rutile tin dioxide, substitutional N on the O site (N_{O}), charge -1 by HSE06 (partly with r2SCAN force constants) + T-matrix (remark: not checked against measurements; the defect's scattering is probably a little low; a charged defect's resonance can depend on the cell's size) → first (lowest) phonon-scattering resonance frequency, from phase shifts, whether sharp or broad 7.0 THz
c-boron phosphide, substitutional Mo on the B site (Mo_{B}), charge -1 by PBEsol (partly with r2SCAN force constants) + T-matrix (remark: not checked against measurements; from a small supercell, whose images affect the defect strongly) → first (lowest) phonon-scattering resonance frequency, from phase shifts, whether sharp or broad 3.6 THz
beta-Ga2O3 in C2/m, Hf on Ga's site, octahedral Ga site, charge +1 by PBEsol (partly with r2SCAN force constants) + T-matrix (remark: not checked against measurements; the defect's scattering is probably a little low; a charged defect's resonance can depend on the cell's size) → first (lowest) phonon-scattering resonance frequency, from phase shifts, whether sharp or broad 2.3 THz
3C-SiC in F-43m, Te on C's site, charge +2 by HSE06 (partly with r2SCAN force constants) + T-matrix (remark: not checked against measurements; the defect's scattering is probably a little low; a charged defect's resonance can depend on the cell's size) → first (lowest) phonon-scattering resonance frequency, from phase shifts, whether sharp or broad 4.1 THz